formula & system & theory & remark & ground-state Bader charge of I [e] & Bader charge of I with the core hole (hole charge included) [e] & increase in the adsorbate's Bader electron population with the core hole (an overestimate of the charge transfer) & initial-state ΔBE(I 3d5/2) range across like atoms (max − min) [eV] \\
\hline
CoSi₂(111) (bare, Si-Co-Si termination) & I atom (bonded to Hf; one of 2 alike) of intact adsorbed HfI4, at a coverage of 0.91/nm² & r²SCAN on r²SCAN+rVV10 geometries & at best metastable, as a reacted form is lower & -0.51 & 0.04 & 0.72 & 0.08 \\